[r²SCAN] tetragonal Al2 Cu1 Pt9 (space group #123): Pt 5d orbital occupancy per atom = 9.0, occupied Pt 5d band center relative to the Fermi level = -3.58 eV, Cu 3d orbital occupancy per atom = 9.7, occupied Cu 3d band center relative to the Fermi level = -2.25 eV, Al 3p orbital occupancy per atom = 2.1, occupied Al 3p band center relative to the Fermi level = -5.09 eV
[r²SCAN] orthorhombic Au1 Fr1 Ga1 (space group #64): computed band gap = 0.00 eV
[r²SCAN] tetragonal Al2 Au2 Pr1 (space group #129): spectral reflectance R(λ) at 450 nm = 42 %, spectral reflectance R(λ) at 550 nm = 46 %, spectral reflectance R(λ) at 633 nm = 55 %, spectral reflectance R(λ) at 650 nm = 57 %
[HSE06] monoclinic At1 Mn1 O2 Sb1 (space group #11): computed minimum direct band gap = 2.37 eV, computed SOC-corrected band gap = 1.48 eV